* rutile TiO$_{2}$ with 2 Ti replaced by Al and 1 oxygen vacancy in a supercell of 8 formula units, lowest-energy ordering found, (110) film commensurate with its IrO$_{2}$ substrate, monoclinic Cm, ideal rutile axes chosen so that a ≤ b, single domain, mechanically clamped response at 0 K: DFT (PBEsol) (remark: the same calculation in r2SCAN+rVV10 missed its lab check; the cell is polar, so this may be a frozen ferroelectric's response; undoped rutile TiO2 comes out much too soft) mean zero-frequency dielectric permittivity ε(0) 36.3, out-of-plane static κ 29.9, static dielectric tensor component ε$_{aa}$ 35.8, static ε$_{r}$ along b 35.8, static dielectric constant along c 37.3
* SiO$_{2}$ (amorphous, 4.1 surface OH per nm²), C atom (in C8H20HfO4; bonded to 2 H, O and C; C-O 1.45 Å, C-C 1.51 Å) of reacted Hf(OEt)4 (split into C6H15HfO3 (on O) and C2H5O (on Si)), at a coverage of 0.34/nm²: r2SCAN on r2SCAN+rVV10 geometries (remark: one small patch, and a learned potential made the glass; the surface is metastable, as it has a lower form; other products may be lower) ground-state partial charge on C from Bader analysis 0.47 e, QTAIM charge of C in the presence of the core hole, including the hole's charge -0.57 e, adsorbate's uptake of Bader electrons in response to core ionisation (overstates the charge transfer) 0.10
* N on O's site in amorphous In-Zn oxide (In:Zn = 2:1), at an O site originally bonded to In at 2.05 Å, In at 2.10 Å, In at 2.20 Å, In at 2.34 Å: DFT (r2SCAN) (remark: a learned potential made the glass; not checked against measurements, and a related check on crystals missed; a single hole may be bound too weakly; one site in one model) donor level (1+/0) below E$_{c}$ -0.48 eV, donor level (1+/0) above E$_{v}$ 1.31 eV
* 10-cation-layer free-standing (110) slab of NaCl-type MgO (Fm-3m), 2×2 supercell, 2 × (NH substituted for O) per 50 Å² cell on each surface: r2SCAN+rVV10 (remark: not checked against measurements; sensitive to the arrangement of H) expansion (+) or contraction (−) of the 7–8 cation layer spacing relative to bulk (numbering starts at the face with the higher vacuum level) -2.4 %, expansion (+) or contraction (−) of the 8–9 cation layer spacing relative to bulk (numbering starts at the face with the higher vacuum level) 6.2 %, expansion (+) or contraction (−) of the 9–10 cation layer spacing relative to bulk (numbering starts at the face with the higher vacuum level) -13.0 %